Computed values

rock-salt ZrC (space group Fm-3m) was studied in LDA, where its electronic DOS in a window of about ±0.2 eV centered on the Fermi energy equals 0.151 states/eV per atom and its average electron speed at the Fermi level equals 5.575 10⁵ m/s.

Within LDA, ZrSeTe (space group P6<sub>3</sub>mc) (remark: doubtful) is found to have an electronic DOS in a window of about ±0.2 eV centered on the Fermi energy of 0.226 states/eV per atom.

LaAsP2 (space group C2/m) (-1.5% biaxial strain in the (010) plane) was studied in PBE, where its electronic DOS in a window of about ±0.2 eV centered on the Fermi energy equals 0.389 states/eV per atom, its strain energy equals 3.987 meV per atom and its average in-plane normal stress (+ tensile, − compressive) equals -1.974 GPa.

ScFe<sub>3</sub>C (space group Pm-3m) (cell parameters taken from Fe<sub>3</sub>AlC) was studied in LDA, where its electronic DOS in a window of about ±0.2 eV centered on the Fermi energy equals 1.136 states/eV per atom and its largest single-site spin moment (m<sub>max</sub>) equals 0.001 Bohr magnetons.

RuHfBa<sub>2</sub>O<sub>6</sub> (space group P4/mmm) (biaxially strained by -0.8% in the (001) plane) was studied in LAK (remark: not the ground state), where its electronic DOS in a window of about ±0.2 eV centered on the Fermi energy equals 0.173 states/eV per atom, its spin polarisation of the electronic states near the Fermi level equals -88.56 % and its largest single-site spin moment (m<sub>max</sub>) equals 1.401 Bohr magnetons.

PdPt<sub>5</sub>Ge<sub>2</sub>Si (space group Amm2) (at 3 GPa) was studied in PBEsol, where its electronic DOS in a window of about ±0.2 eV centered on the Fermi energy equals 0.216 states/eV per atom.

CuLiF<sub>2</sub> (space group P4/mmm) was studied in rSCAN (remark: doubtful), where its electronic DOS in a window of about ±0.2 eV centered on the Fermi energy equals 0.102 states/eV per atom.

Zn<sub>2</sub>Mg<sub>6</sub>BN (space group P4/mmm) was studied in r2SCAN, where its electronic DOS in a window of about ±0.2 eV centered on the Fermi energy equals 0.396 states/eV per atom.

ordered PdGe<sub>0.5</sub>Si<sub>0.5</sub> (space group P2<sub>1</sub>/m) (biaxially strained by +2.4% in the (001) plane, cell otherwise fixed) was studied in optB88-vdW, where its electronic DOS in a window of about ±0.2 eV centered on the Fermi energy equals 0.255 states/eV per atom.

Within LDA, Cd<sub>2</sub>Ca (space group I4/mmm) is found to have an electronic DOS in a window of about ±0.2 eV centered on the Fermi energy of 0.419 states/eV per atom.

ordered SnS<sub>1.5</sub>Se<sub>0.5</sub> (space group Pm) (cell parameters taken from W<sub>2</sub>S<sub>3</sub>Se) was studied in vdW-DF2, where its electronic DOS in a window of about ±0.2 eV centered on the Fermi energy equals 0.401 states/eV per atom.

Within PBEsol, Mo3Ru6Ni (space group P3m1) (+1.5% uniaxial strain along [1-100], other dimensions held) is found to have an electronic DOS in a window of about ±0.2 eV centered on the Fermi energy of 1.071 states/eV per atom, a strain energy of 4.186 meV per atom and a tension-positive uniaxial stress of 6.458 GPa.

Within r2SCAN, Ag<sub>6</sub>AuPd (space group P4/mmm) (biaxially strained by -1.6% in the (001) plane) is found to have an electronic DOS in a window of about ±0.2 eV centered on the Fermi energy of 0.205 states/eV per atom, a strain energy of 2.741 meV per atom and an average in-plane normal stress (+ tensile, − compressive) of -1.845 GPa.

Within PBE+D3(BJ), GaNaS<sub>2</sub> (space group P-6m2) is found to have an electronic DOS in a window of about ±0.2 eV centered on the Fermi energy of 0.622 states/eV per atom.

Within PBE, ordered Ir<sub>2</sub>Ge<sub>0.5</sub>Si<sub>0.5</sub> (space group P-6m2) is found to have an electronic DOS in a window of about ±0.2 eV centered on the Fermi energy of 0.511 states/eV per atom.

NbZr<sub>3</sub>C<sub>4</sub> (space group R-3m) (biaxially strained by +1% in the (0001) plane, cell otherwise fixed) was studied in PBE, where its electronic DOS in a window of about ±0.2 eV centered on the Fermi energy equals 0.275 states/eV per atom, its strain energy equals 4.384 meV per atom and its average in-plane normal stress (+ tensile, − compressive) equals 5.641 GPa.

Within revTPSS, stumpflite (PtSb) (biaxially strained by +1% in the (11-20) plane) is found to have an electronic DOS in a window of about ±0.2 eV centered on the Fermi energy of 0.491 states/eV per atom.

Within PBEsol, IrSrBaO<sub>4</sub> (space group I4mm) (biaxially strained by +2.4% in the (001) plane) is found to have an electronic DOS in a window of about ±0.2 eV centered on the Fermi energy of 0.578 states/eV per atom, a strain energy of 15.62 meV per atom and an average in-plane normal stress (+ tensile, − compressive) of 6.880 GPa.

Al<sub>5</sub>Hg (space group P-6m2) was studied in r²SCAN+D4, where its electronic DOS in a window of about ±0.2 eV centered on the Fermi energy equals 0.388 states/eV per atom.

W<sub>2</sub>CaBaS<sub>6</sub> (space group P4/mmm) was studied in PBE (remark: doubtful), where its electronic DOS in a window of about ±0.2 eV centered on the Fermi energy equals 0.346 states/eV per atom.

Within PBE, Ga3N2As (space group P3m1) is found to have an electronic DOS in a window of about ±0.2 eV centered on the Fermi energy of 0.131 states/eV per atom.

Within r2SCAN, In<sub>2</sub>Sb<sub>2</sub>SeTe<sub>5</sub> (space group Cm) (remark: doubtful) is found to have an electronic DOS in a window of about ±0.2 eV centered on the Fermi energy of 0.121 states/eV per atom.

Within r2SCAN, TiLaO<sub>2</sub>S (space group P4/mmm) (at 8 GPa) is found to have an electronic DOS in a window of about ±0.2 eV centered on the Fermi energy of 0.346 states/eV per atom.

CoFe<sub>7</sub> (space group Im-3m) (-3% [110] uniaxial strain) was studied in PBE, where its electronic DOS in a window of about ±0.2 eV centered on the Fermi energy equals 0.759 states/eV per atom, its spin polarisation of the electronic states near the Fermi level equals 24.71 %, its largest single-site spin moment (m<sub>max</sub>) equals 2.439 Bohr magnetons and its tension-positive uniaxial stress equals -6.941 GPa.